First-principles data

HfTi2Pt4Sb4 (I-42m) / r2SCAN / phonon free energy F_ph(50 K): 28 meV per atom / phonon free energy F_ph(100 K): 23 meV per atom / phonon free energy F_ph(200 K): 3 meV per atom / phonon free energy F_ph(298 K): -29 meV per atom / phonon free energy F_ph(600 K): -170 meV per atom / phonon free energy F_ph(1000 K): -417 meV per atom
ruthenium monoboride (No. 187) / r2SCAN / phonon free energy F_ph(50 K): 72 meV per atom / phonon free energy F_ph(100 K): 72 meV per atom / phonon free energy F_ph(200 K): 66 meV per atom / phonon free energy F_ph(298 K): 53 meV per atom / phonon free energy F_ph(600 K): -22 meV per atom / phonon free energy F_ph(1000 K): -175 meV per atom